CuMgPCl (Pmm2, no. 25), [100] axis strained uniaxially by -1.5% | PW91 | mean density of states in a window of roughly ±0.2 eV centred on EF: 0.238 states/eV per atom | ⟨vF⟩: 4.725 10⁵ m/s | strain energy: 0.682 meV per atom | uniaxial stress (tension positive): -0.701 GPa
α-manganese monotelluride, under biaxial strain of -3% in the (0001) plane, other dimensions fixed | GGA-PBE (remark: doubtful) | mean density of states in a window of roughly ±0.2 eV centred on EF: 0.139 states/eV per atom